crystal & space group & case & functional & remark & result \\
\hline
YScB2O6 & R-3 & +1% biaxial strain in the (0001) plane & PET-OMat-S (machine-learned potential) & - & strain energy 1.956 meV per atom; average of the two in-plane principal stresses (tension taken as positive) 2.781 GPa \\
MoW & Imma & -2.4% uniaxial strain along [010] & PET-MAD-S 1.6 (machine-learned potential) & - & strain energy 7.851 meV per atom; uniaxial stress (tension positive) -6.578 GPa \\
CaFCl & P63/mmc & -1% biaxial strain in the (11-20) plane & DFT-PBE & - & strain energy 0.714 meV per atom; average of the two in-plane principal stresses (tension taken as positive) -0.625 GPa \\
In2Ga3N2As3 & Imm2 & +1% uniaxial strain along [100] & PET-MAD-S 1.6 (machine-learned potential) & - & strain energy 0.690 meV per atom; uniaxial stress (tension positive) 1.127 GPa \\
S & P3$_2$21 & +3% uniaxial strain along [1-100] & PET-MAD-S 1.6+D3(BJ) (machine-learned potential) & - & strain energy 0.585 meV per atom; uniaxial stress (tension positive) 0.228 GPa \\
Li$_2$NbO$_6$Sb & R$\bar{3}$ & -1% uniaxial strain along [11-20] & PET-OMat-S (machine-learned potential) & - & strain energy 0.700 meV per atom; uniaxial stress (tension positive) -2.033 GPa \\
Al$_3$Co$_2$NbTi$_2$ & Pmm2 & -3.6% uniaxial strain along [100] & PET-OMat-S (machine-learned potential) & - & strain energy 5.424 meV per atom; uniaxial stress (tension positive) -3.298 GPa \\
anatase O$_2$Ti & I4$_1$/amd & +2% biaxial strain in the (001) plane & DFT-PBEsol & - & strain energy 7.918 meV per atom; average of the two in-plane principal stresses (tension taken as positive) 5.822 GPa \\
CdSeTeZn & R3m & +2.4% biaxial strain in the (10-10) plane & DFT (LDA) & - & strain energy 8.115 meV per atom; average of the two in-plane principal stresses (tension taken as positive) 1.984 GPa \\
CuIn$_2$O$_6$Sn & P$\bar{6}$m2 & +1% biaxial strain in the (0001) plane, other dimensions held & CHGNet 0.3.0 (machine-learned potential) & - & strain energy 2.517 meV per atom; average of the two in-plane principal stresses (tension taken as positive) 2.986 GPa \\
MoS$_2$Se$_2$Sn & P$\bar{6}$m2 & +3% biaxial strain in the (0001) plane, other dimensions held & rev-vdW-DF2 & - & strain energy 22.37 meV per atom; average of the two in-plane principal stresses (tension taken as positive) 5.383 GPa \\
GeSe & - & sheet, -1% biaxial strain in its plane & DFT-PBE & - & strain energy 1.663 meV per atom; mean normal membrane stress (tension positive) -0.578 N/m \\
B$_4$Rh$_5$ & P6$_3$/mmc & +1.2% biaxial strain in the (10-10) plane & DFT-PBEsol & - & strain energy 2.988 meV per atom; average of the two in-plane principal stresses (tension taken as positive) 3.747 GPa \\
CN$_3$Ti$_8$ & C222 & +2% biaxial strain in the (001) plane & GFN1-xTB (tight binding) & - & strain energy 8.826 meV per atom; average of the two in-plane principal stresses (tension taken as positive) 5.202 GPa \\
rock-salt ClLi & Fm$\bar{3}$m & +2% biaxial strain in the (001) plane, other dimensions held & DFT-r2SCAN & - & strain energy 3.191 meV per atom; average of the two in-plane principal stresses (tension taken as positive) 1.444 GPa \\
MoS$_4$Se$_4$W$_3$ & P3m1 & -3% biaxial strain in the (0001) plane, other dimensions held & GFN1-xTB (tight binding) & - & strain energy 22.44 meV per atom; average of the two in-plane principal stresses (tension taken as positive) -7.128 GPa \\
InPS$_4$ & I$\bar{4}$ & +3% uniaxial strain along [100] & MACE-MPA-0 (machine-learned potential) & - & strain energy 1.466 meV per atom; uniaxial stress (tension positive) 0.606 GPa \\
La$_8$Te & P$\bar{6}$2m & +4.5% shear strain between [11-20] and [1-100] & PET-MAD-S 1.6 (machine-learned potential) & - & strain energy 2.566 meV per atom; stress in shear 0.544 GPa \\
Al$_3$AsSb$_2$ & P3m1 & +1.5% biaxial strain in the (11-20) plane & PBE0 & doubtful: it includes the strain energy of another functional's geometry & strain energy 10.02 meV per atom \\
AgInTi$_2$ & P4mm & -1% uniaxial strain along [100] & PET-OMat-S (machine-learned potential) & - & strain energy 0.128 meV per atom; uniaxial stress (tension positive) -0.198 GPa \\
N$_5$Sc$_3$Y$_2$ & C2/m & +0.75% biaxial strain in the (001) plane & DFT-PBEsol & - & strain energy 1.719 meV per atom; average of the two in-plane principal stresses (tension taken as positive) 3.094 GPa \\
C & R$\bar{3}$m & -1% uniaxial strain along [11-20] & GFN1-xTB (tight binding) & - & strain energy 2.907 meV per atom; uniaxial stress (tension positive) -10.90 GPa \\
In$_2$SSe & P$\bar{6}$m2 & +3% biaxial strain in the (0001) plane, other dimensions held & PBE+D3(BJ) & - & strain energy 11.93 meV per atom; average of the two in-plane principal stresses (tension taken as positive) 2.438 GPa \\
Na$_6$OS$_5$ & P3 & -1% uniaxial strain along [1-100] & WC & - & strain energy 0.248 meV per atom; uniaxial stress (tension positive) -0.372 GPa \\
S$_4$SnTi & P$\bar{3}$m1 & +2.4% biaxial strain in the (0001) plane & MACE-MPA-0+D3(BJ) (machine-learned potential) & - & strain energy 11.83 meV per atom; average of the two in-plane principal stresses (tension taken as positive) 3.733 GPa \\
Cu$_5$Mo & R$\bar{3}$c & +3% biaxial strain in the (0001) plane & EAM (force field) & - & strain energy 9.708 meV per atom; average of the two in-plane principal stresses (tension taken as positive) 3.809 GPa \\
β-N$_4$Si$_3$ & P6$_3$/m & -1% biaxial strain in the (0001) plane & DFT-PBE & doubtful & strain energy 3.734 meV per atom \\
LaAgO2 & R-3m & +2% uniaxial strain along [0001] & DFT-PBEsol & - & strain energy 3.423 meV per atom; uniaxial stress (tension positive) 2.968 GPa \\
As$_4$Ba$_3$Sn$_2$ & P2$_1$/c & +2.4% uniaxial strain along [001] & PET-MAD-S 1.6+D3(BJ) (machine-learned potential) & - & strain energy 2.856 meV per atom; uniaxial stress (tension positive) 1.211 GPa \\
MgO$_8$W$_2$Zn & P2 & -2.4% uniaxial strain along [001] & PET-OMAD-S+D3(BJ) (machine-learned potential) & - & strain energy 4.096 meV per atom; uniaxial stress (tension positive) -5.078 GPa \\
GeSi$_7$Ti$_4$ & C2 & -2.4% uniaxial strain along [010] & PET-MAD-S 1.6 (machine-learned potential) & - & strain energy 6.755 meV per atom; uniaxial stress (tension positive) -6.594 GPa \\
α-Ga2O3 & R-3c & -1% biaxial strain in the (11-20) plane & PET-OMat-S (machine-learned potential) & - & strain energy 2.151 meV per atom; average of the two in-plane principal stresses (tension taken as positive) -3.482 GPa \\